When an O atom (bonded to 3 In and 1 Ga; to 2 In and 1 Ga without the defect; 3.13 Å from the defect) at an O vacancy (charge 0; the missing O was bonded to 1 In and 2 Ga; nearest metals In at 1.5 Å, Ga at 1.9 Å, In at 3.2 Å, Ga at 3.2 Å and Ga at 3.4 Å) in amorphous In-Ga mixed oxide with a molar In-to-Ga ratio of 2:1 is calculated with r2SCAN (remark: not checked against measurements; a learned potential made the glass; includes a lasting rearrangement of the glass; with the core hole its sign may differ), the O 1s binding energy shift in the initial-state approximation, relative to the O mean in the pristine film is 0.17 eV and the initial-state oxygen 1s core-electron binding energy minus that of the same atom without the defect is 0.12 eV.
We ran optB88-vdW//rev-vdW-DF2 on the reaction Si3H8* → SiH3SiH2SiH2* + H* on Si-terminated tetragonal MoSi2(112) precovered with 14.5 F per nm² (1.24 nm² cell) (remark: the same calculation in rev-vdW-DF2 missed its lab check on clean surfaces' barriers; the surface itself rearranges; the layer rearranges into a lower form than its reference; the layer has a lower arrangement that the search missed; the barrier may be far too high, as the path may not begin at the reactant's lowest pose; counts from the reactant's rearranged layer; the top may be too high, as its layer is in a higher form than the reactant's; may include a further rebuilding of the surface) and found that its intrinsic activation energy of the surface step, from the adsorbed reactant is 1.74 eV.
We ran HSE06 on r2SCAN geometries on an O atom (bonded to 2 In and 1 Zn; 3.17 Å from the defect) at an O vacancy (charge 0; the missing O was bonded to 1 In, 1 Ga and 2 Zn; nearest metals Ga at 1.5 Å, Zn at 1.7 Å, Zn at 2.1 Å, In at 2.4 Å and Zn at 3.4 Å) in amorphous In-Ga-Zn oxide (In:Ga:Zn = 4:2:3) (remark: such values missed their lab check; a learned potential made the glass) and found that its ¹⁷O quadrupole coupling constant (C_Q) is 4.68 MHz.
We ran rev-vdW-DF2 on the band of the twist of CH2 bonded to C and N (mixed with the rock of CH3 bonded to C; the lower in wavenumber of 2 such; one mode per cell) at the reacting site before the step (O)2Hf(NEtMe)2* + H2O → (O)2Hf(NEtMe)(OH)* + HNEtMe (earlier: Hf(NEtMe)4 binds at O-H and loses NEtMe as HNEtMe, then the grafted group loses NEtMe as HNEtMe to another O-H) on amorphous SiO2 with 4.1 OH per nm² (1.5 nm² cell) (remark: not checked against measurements; one small patch, and a learned potential made the glass) and found that its infrared intensity I⊥ (per cell, field perpendicular to the surface plane) is 0.1 km/mol.
We ran r2SCAN on r2SCAN+rVV10 geometries on a Pca2_1 Hf₀.₅Zr₀.₅O₂ (011) slab in vacuum (8 cation layers) (polar axis c, Hf and Zr in alternate planes, at +1.5% biaxial strain, bare) (remark: not checked against measurements; it may have no barrier to the lower form; only metastable) and found that its E_vac at the face with positive polarisation charge referenced to E_vac at the face with negative polarisation charge is -1.64 eV.
When MgZnO2 (Pmc21) with W on 12.5% of the Mg sites (2.6×10²¹ cm⁻³) (ordered alloy, periodic array of neutral dopants, at the undoped r2SCAN lattice, no spin-orbit coupling) is calculated with HSE06 on r2SCAN geometries (remark: not checked against measurements; the host is distorted throughout the cell), the calculated majority-channel W d gap-level centroid, E − E_VBM is 2.60 eV, the calculated majority-spin in-gap W d level, bottom relative to E_VBM is 2.08 eV, the calculated top of the majority-spin W d level in the gap above the valence band edge is 2.84 eV, the filling of the majority-spin tungsten d level in the gap is 100 % and the W contribution to the W d level within the band gap, majority-spin channel is 64 %.
We ran r2SCAN on cerium(IV) oxide (CeO₂) (space group Fm3̄m, cubic) (fluorite-type structure, in tension along [100], other stresses relaxed) (remark: run without spin, though a magnetic state lies lower at the highest stress; past the first instability in r2SCAN) and found that its deformation energy ΔE at 22.5% strain in tension is 550.2 meV per atom, its deformation energy ΔE at 25% strain in tension is 665.0 meV per atom, its deformation energy ΔE at 27.5% strain in tension is 787.4 meV per atom, its deformation energy ΔE at 30% strain in tension is 916.5 meV per atom, its deformation energy ΔE at 32.5% strain in tension is 1051.5 meV per atom and its deformation energy ΔE at 35% strain in tension is 1191.5 meV per atom.
We ran rev-vdW-DF2 on r2SCAN+rVV10 geometries on the reaction Ge-Se + H2 → Ge-H + H-Se of one molecule with one Ge-Se bond in amorphous GeSe (at one 2.4 Å bond picked for a low product, with the attacked Ge bonded to 4 Se, and the leaving Se to 2 Ge at an angle of 94° to the bond) (remark: the same calculation in r2SCAN+rVV10 missed its lab check on reaction energies; a learned potential made the glass) and found that its E(product) − E(empty glass) − E(free molecule) is 0.22 eV.
We ran r2SCAN+rVV10 on polar orthorhombic (Pca21) HfO2 with Y on 12.5% of the cation sites and W on 6.25% of the cation sites (stress-free, one quasi-random Hf26Y4W2O64 cell, uniform polarization reversal through the tetragonal structure) (remark: not checked against measurements; probably an upper bound) and found that its transition-state energy for polarization switching, relative to the initial polar state is 38.2 meV per formula unit.
When B segregated at the Σ5 (210)[001] symmetric tilt grain boundary in fcc Au (most stable interstitial site, one solute atom per 0.76 nm²) is calculated with r2SCAN (remark: this method missed its lab check), the segregation energy with respect to the interstitial solute in bulk Au (negative if bound) is -0.71 eV.
When gaseous CClI (name: chloroiodomethylene) is calculated with binary-encounter-Bethe (BEB) theory on G0W0 levels//ωB97X-D3(BJ) (remark: not checked against measurements), the total electron ionization cross section at 10 eV is 0.0960 Å², the total electron ionization cross section at 12 eV is 0.904 Å², the total electron ionization cross section at 15 eV is 2.46 Å², the total electron ionization cross section at 20 eV is 5.09 Å², the total electron ionization cross section at 30 eV is 8.36 Å² and the total electron ionization cross section at 50 eV is 10.5 Å².
We ran B3LYP-D4/C-PCM on the intermediate in the aqueous oxidation of the In-Sb bond of InCl2(H2O)-SbH2 (a cluster model of InSb) by Br2 (3 further explicit waters, etchant at 1 mol/L, multistep oxidation; at this point: with the bond whole and no new group other than water on the metal after the oxidant has split) and found that its In–Sb_LG distance (LG: leaving group) is 3.124 Å.
When the gas-phase protolysis MoH2(EtCp)2 + N2H4 → MoH2(NH2NH)(EtCp) + EtCpH (EtCpH: 1-ethylcyclopentadiene) is calculated with PBE0-D3(BJ)//ωB97X-D3(BJ) (remark: the same calculation in ωB97M-V missed its lab check on activation energies; the saddle lies below the separated products), the ΔH‡(298 K) relative to separated reactants on the singlet surface is 146.1 kJ/mol.
We ran binary-encounter-Bethe (BEB) theory on G0W0 levels//ωB97X-D3(BJ) on gaseous SiH2(OiPr) (name: dihydrido(isopropoxo)silicon) (remark: this method missed its lab check) and found that its maximum total EI cross section is 14.4 Å².
We ran r2SCAN on Bi at the Σ13 (431)[1̄11] symmetric tilt grain boundary in fcc Cu (substituting for Cu 1.6 Å from the boundary plane, one solute atom per 0.98 nm²) (remark: this method missed its lab check) and found that its energy change on moving the solute from a substitutional site in bulk Cu to the segregation site is -1.19 eV.
We ran DLPNO-CCSD(T)/CBS//B3LYP-D4 plus ωB97M-V/SMD solvation on Si–H bond scission by NH₂O⁻(aq) in the SiGe model cluster SiH₂(GeH₃)–H (3 further explicit waters, etchant at 1 mol/L, associative path) (remark: this method missed its lab check) and found that its free energy of activation ΔG_act (25 °C, max. rise from reactants or any prior minimum) is 81.2 kJ/mol and its log10(k_Eyring/s⁻¹) per bond at 25 °C with 1 mol/L etchant is -1.4.
When a (111)-stacked superlattice of perovskite-structured BaTiO₃ and CaTiO₃ (3 and 1 cation planes in turn, stress-free, space group P1) is calculated with DD-PBE0 on r2SCAN+rVV10 geometries (remark: not checked against measurements), the calculated VBM–CBM gap is 3.48 eV.
We ran ωB97M-V/SMD//B3LYP-D4 on Si–H bond scission by HF(aq) in the Si(SiH₃)₃–H cluster model of Si (no further explicit waters, etchant at 1 mol/L, direct path with no adduct) (remark: this method missed its lab check; the change with temperature is unreliable) and found that its free energy of activation ΔG_act (80 °C, max. rise from reactants or any prior minimum) is 181.6 kJ/mol and its log10(k_Eyring/s⁻¹) per bond at 80 °C with 1 mol/L etchant is -14.0.
When the gas-phase silylation Ni(dmap)2 + Si2H6 → Ni(SiH3)(dmap) + SiH3OCH(CH2N(CH3)2)(CH3) (dmap: 1-dimethylamino-2-propoxide) is calculated with PBE0-D3(BJ)//ωB97X-D3(BJ) (remark: not checked against measurements; the saddle lies below the separated products; part of the path wasn't followed, so the barrier may be higher), the ΔH‡(298 K) for the triplet path, referenced to separated reactants is 12.2 kJ/mol.
We ran r2SCAN on the recoil ejection of O from the surface of initially bare cubic TaN(100), then modified (added O: 2.6 per nm²) (kick along the outward normal to the O atom, which has 1 O-Ta bond to the surface and is outermost, 0.77 nm² cell at 0 K) (remark: not checked against measurements; r2SCAN probably overstates the slab's magnetism) and found that its energy required to fully detach neutral O without re-optimisation of any atomic positions is 8.63 eV.
We ran ωB97M(2) with measured sublimation enthalpies on the reaction Ir(C2H4)2Cp(g) + 2 H2(g) → Ir(s) + 5/6 CpH(g) + 11/6 C2H4(g) + 7/6 CH4(g) (remark: the same calculation in ωB97M-V missed its lab check) and found that its enthalpy change of the reaction at 298 K is -0.39 eV.
We ran r2SCAN+rVV10 on antipolar orthorhombic (Pbca) HfO2 with Ba on 3.12% of the cation sites and Mo on 3.12% of the cation sites (stress-free, one quasi-random Hf30BaMoO64 cell) and found that its effective coordination number (ECN) of O is 3.3 and its mean interatomic distance from O to its bonded neighbors is 2.124 Å.
We ran HSE06 on OH₂ substituting for S in freestanding monolayer 2H-MoS₂ (remark: the same atoms are lower as another defect; such values missed their lab check) and found that its transition level ε(0/1-) measured from the VBM is 2.47 eV, its transition level ε(0/1-) measured down from the CBM is -0.25 eV and its absolute (0/-1) transition level (vacuum level = 0) is -3.91 eV.
When a Zn atom (bonded to 5 O; 3.02 Å from the defect) at an O vacancy holding one H (charge +1; as H on metal; the missing O was bonded to 2 Ga; nearest metals Ga at 1.8 Å, Ga at 2.4 Å, Zn at 2.7 Å, Ga at 2.9 Å and Zn at 3.0 Å) in amorphous In-Ga-Zn oxide (In:Ga:Zn = 1:4:1) is calculated with r2SCAN (remark: such values missed their lab check; a learned potential made the glass; the sign means little, as η is near 1), the ⁶⁷Zn quadrupole coupling constant (C_Q) is -12.2 MHz and the asymmetry parameter η of the electric field gradient tensor is 0.98.
When a Se dopant on a Te site in zinc telluride (ZnTe) (space group F4̄3m, cubic) (with the pure elements as reservoirs) is calculated with HSE06 (remark: not checked against measurements), the E_form (EF at midgap) is -0.48 eV, the favored charge state for the Fermi level at the gap center is 0.00 e and the E_f(q = 0, EF = E_VBM) is -0.48 eV.
We ran r2SCAN ΔSCF on a Ga dopant on a Zr site adjacent to a Hf dopant on a Zr site in monoclinic zirconium oxide (charge -1, atom: Ga with 6 O at 1.92 to 2.24 Å, part of the defect) (remark: such values missed their lab check, which had only other elements) and found that its Ga 2p core-level binding energy shift relative to substitutional Ga on the Zr site in charge state -1 is 0.01 eV, its initial-state contribution to the Ga 2p core-level shift relative to substitutional Ga on the Zr site in charge state -1 is 0.01 eV and its final-state relaxation contribution to the Ga 2p BE shift (reference: Ga on the Zr sublattice at charge -1) is 0.00 eV.
When a shorted capacitor of wurtzite Al0.67Sc0.33N (0001) between Pt(111) electrodes (8 cation planes thick, ordered alloy with zigzag chains of the rarer cation, fcc Pt strained to fit the film, abrupt single-domain model, with Mo in place of the metal of the electrode's first plane at its top interface, polarized toward the top interface, planes counted from the interface that the polarization points away from) is calculated with r2SCAN+rVV10 (remark: not checked against measurements; an electrode reconstructed), the electronic density of states D(EF) in cation layer 1 is 0.021 per eV per cation, the electronic density of states D(EF) in cation layer 2 is 0.0031 per eV per cation, the electronic density of states D(EF) in cation layer 3 is 0.00037 per eV per cation, the electronic density of states D(EF) in cation layer 4 is 9.4e-05 per eV per cation, the electronic density of states D(EF) in cation layer 5 is 0.00022 per eV per cation and the electronic density of states D(EF) in cation layer 6 is 0.00094 per eV per cation.
When Ga migration by the vacancy mechanism in NiSi2 (space group Fm-3m) (on Si's site, paired with a vacancy of Si) is calculated with PBEsol on r2SCAN geometries (remark: not checked against measurements), the solute–vacancy binding energy (positive = attractive) is -0.07 eV.
When an O atom (bonded to 1 In, 1 Ga and 2 Zn; 3.26 Å from the defect) at an O vacancy holding two H (charge 0; as two H on metals; the missing O was bonded to 2 In, 1 Ga and 1 Zn; nearest metals Zn at 1.7 Å, Ga at 2.0 Å, In at 2.8 Å, In at 2.8 Å and In at 3.2 Å) in In-Ga-Zn oxide (amorphous, 3:2:1 metal atomic ratio) is calculated with r2SCAN (remark: such values missed their lab check; a learned potential made the glass; includes a lasting rearrangement of the glass), the ¹⁷O quadrupole coupling constant (C_Q) is 2.22 MHz and the asymmetry parameter η of the electric field gradient tensor is 0.78.
We ran harmonic transition-state theory on RPBE//rev-vdW-DF2 on the reaction Ru(PhEt)(chd)* → Ru(cyclo[C(CHCH3)CHCHCHCHCH])(chd)* + H* on Ru(10-11) (PhEt: ethylbenzene, chd: 1,3-cyclohexadiene) (remark: an adsorbate's ring lies on the surface, and has nearly left its metal) and found that its log₁₀(k_−1/s⁻¹), reverse step, per site with θ = 1 for each reacting adsorbate, T = 300 °C is -11.6.
When a shorted capacitor of wurtzite Al0.67Sc0.33N (0001) between Ti-ended TiN(111) electrodes (8 cation planes thick, ordered alloy with zigzag chains of the rarer cation, rock-salt TiN strained to fit the film, abrupt single-domain model, with 1 N removed and 1 O added for each outermost cation at its top interface, polarized toward the top interface) is calculated with PBEsol on r2SCAN+rVV10 geometries (remark: not checked against measurements; the electrode is strained by up to 5.6%; a band edge is near the Fermi level in r2SCAN+rVV10, so carriers may spill into the film), the out-of-plane internal field E_int in the film (positive if parallel to the polarization) is -2.2 MV/cm.
We ran RPBE//r2SCAN+rVV10 on the etch step (*N)2(*NH)SiF + HF(g) + HF(g) → (*N)(*NH)SiF2 + *NH + HF(g) (HF breaking the Si-N back bond (to *N), with a second HF as the proton's relay) on amorphous Si₃N₄ surface with 4.3 F/nm² and 4.3 NH/nm² (at the Si that starts bonded to F at 1.59, N at 1.69, N at 1.80 and N at 1.84 Å, whose 1.80 Å bond breaks, 1.16 nm² cell) (remark: r2SCAN+rVV10 missed its lab check on barriers; its edge-sharing tetrahedra may be unusually reactive; one patch of a glass that a learned potential made; one site of one small amorphous model; the surface is metastable, as it has a lower form) and found that its activation energy from the adsorbed state is 1.51 eV, its relative TS energy (separated reactants = 0) is 0.94 eV and its reverse barrier from the adsorbed products is 0.90 eV.